Q: What does r2SCAN give for Li5NiCuSi2 in P3m1?
A: The mass density is 3.02 g/cm^3, the cohesive energy per atom is 3.14 eV/atom and the density of states at the Fermi level is 0.434 per eV per atom.

Task: estimate the r2SCAN result for NaLaW2O6 in Fm-3m.
Answer: mass density 8.46 g/cm^3, E_hull (compound itself excluded from the hull) 192 meV per atom, cohesive energy per atom 6.23 eV/atom and density of states at the Fermi level 0.37 per eV per atom

Q: What does r2SCAN give for Rb2Sr2W3O12 in C2?
A: The mass density is 4.15 g/cm^3, the E_hull (compound itself excluded from the hull) is 94 meV per atom and the cohesive energy per atom is 5.92 eV/atom.

Task: estimate the PBE result for LiCo2Se4 in P-3m1.
Answer: mass density 6.04 g/cm^3, E_hull (compound itself excluded from the hull) 27 meV per atom, cohesive energy per atom 3.64 eV/atom and density of states at the Fermi level 0.46 per eV per atom

Task: estimate the r2SCAN result for LuBeF5 in C2/c.
Answer: mass density 4.51 g/cm^3 and cohesive energy per atom 5.75 eV/atom

Q: What does r2SCAN give for Ba2Y5Mg6 in I4/mmm?
A: The mass density is 3.46 g/cm^3 and the cohesive energy per atom is 2.76 eV/atom.

Q: What does r²SCAN+rVV10 give for 6H-rubidium magnesium trichloride?
A: The mass density is 2.87 g/cm^3, the E_hull (compound itself excluded from the hull) is -10 meV per atom and the cohesive energy per atom is 3.62 eV/atom.
Experimentally, it has a density of 2.77 g/cm³ (6H, single crystal).

Q: What does r2SCAN give for SrPt3As in P4mm?
A: The mass density is 12.80 g/cm^3 and the density of states at the Fermi level is 0.64 per eV per atom.

Task: estimate the LDA result for Ca3Mg3PdAl2 in P-62m.
Answer: mass density 2.82 g/cm^3 and density of states at the Fermi level 0.68 per eV per atom

Q: What does r2SCAN give for ThWB4 in Cmmm?
A: The mass density is 11.18 g/cm^3, the E_hull (compound itself excluded from the hull) is -13 meV per atom, the cohesive energy per atom is 7.00 eV/atom and the density of states at the Fermi level is 0.33 per eV per atom.
Experiment gives it a density of 11.25 g/cm³ (X-ray density, X-ray diffraction).

Task: estimate the r2SCAN result for Ca2Sn3O8 in C2/m.
Answer: mass density 5.20 g/cm^3, E_hull (compound itself excluded from the hull) 17 meV per atom and cohesive energy per atom 5.16 eV/atom

Task: estimate the r2SCAN result for Ba4ZrO6 in R-3c.
Answer: mass density 6.05 g/cm^3, E_hull (compound itself excluded from the hull) 53 meV per atom and cohesive energy per atom 5.91 eV/atom

Task: estimate the r2SCAN result for sodium tellurate(VI) in Cmmm.
Answer: mass density 3.90 g/cm^3, E_hull (compound itself excluded from the hull) 47 meV per atom and cohesive energy per atom 3.77 eV/atom
As measured, Na2TeO4 (orthorhombic, Pbcn) has a density of 4.28 g/cm³ (measured density).

Q: What does r²SCAN+rVV10 give for MgGe2As2S2 in R-3m?
A: The mass density is 4.11 g/cm^3, the E_hull (compound itself excluded from the hull) is 13 meV per atom and the cohesive energy per atom is 3.78 eV/atom.

Q: What does r2SCAN give for Ti2CuAl5 in P4/mmm?
A: The mass density is 4.09 g/cm^3, the E_hull (compound itself excluded from the hull) is -24 meV per atom, the cohesive energy per atom is 4.35 eV/atom and the density of states at the Fermi level is 0.30 per eV per atom.

Task: estimate the r²SCAN+rVV10 result for potassium bismuth disulfide in P4122.
Answer: mass density 4.51 g/cm^3 and cohesive energy per atom 3.30 eV/atom

Q: What does PBEsol give for Ti2W3Tc in P4/mmm?
A: The mass density is 13.57 g/cm^3 and the density of states at the Fermi level is 0.65 per eV per atom.

Task: estimate the r2SCAN result for ThAuGe in P-6m2.
Answer: mass density 12.11 g/cm^3, cohesive energy per atom 5.23 eV/atom and density of states at the Fermi level 0.723 per eV per atom

Task: estimate the r2SCAN result for Na2CdSiO4 in Pmn21.
Answer: mass density 3.83 g/cm^3, E_hull (compound itself excluded from the hull) 16 meV per atom and cohesive energy per atom 4.62 eV/atom

Task: estimate the r²SCAN+rVV10 result for alpha-cadmium(II) sulfate.
Answer: mass density 4.82 g/cm^3, E_hull (compound itself excluded from the hull) -111 meV per atom and cohesive energy per atom 4.22 eV/atom
As measured, it has a density of 4.691 g/cm³ (given as specific gravity).

Q: What does r²SCAN+rVV10 give for KTlO2 in R-3m?
A: The mass density is 7.39 g/cm^3, the E_hull (compound itself excluded from the hull) is -149 meV per atom and the cohesive energy per atom is 3.49 eV/atom.

Task: estimate the r2SCAN result for CaZn2N2 in P-3m1.
Answer: mass density 5.39 g/cm^3, E_hull (compound itself excluded from the hull) -96 meV per atom and cohesive energy per atom 3.47 eV/atom

Q: What does r²SCAN+D4 give for silicon dicarbodiimide in Pn-3m?
A: The mass density is 1.23 g/cm^3 and the E_hull (compound itself excluded from the hull) is 251 meV per atom.

Q: What does r2SCAN give for SrB2O3F2 in P321?
A: The mass density is 4.19 g/cm^3 and the cohesive energy per atom is 6.22 eV/atom.